Calculated properties

a collision-limit estimate on ωB97M-V//PBE0-D3(BJ) predicts that the gas-phase reaction CuCl(CO) → CuCl + CO (remark: not checked against measurements; unsure, as CCSD(T) disagrees) has a log10 of an upper bound on the high-pressure rate constant in s⁻¹ (200 °C) of 0.7, a log10 of an upper bound on the high-pressure rate constant in s⁻¹ (300 °C) of 3.6 and a log10 of an upper bound on the high-pressure rate constant in s⁻¹ (400 °C) of 5.7. a collision-limit estimate on PBE0-D3(BJ) predicts that the gas-phase reaction Bi(nPr)Cl2 → BiCl2 + nPr (remark: not checked against measurements) has a log10 of an upper bound on the high-pressure rate constant in s⁻¹ (200 °C) of -2.2, a log10 of an upper bound on the high-pressure rate constant in s⁻¹ (300 °C) of 1.6 and a log10 of an upper bound on the high-pressure rate constant in s⁻¹ (400 °C) of 4.3.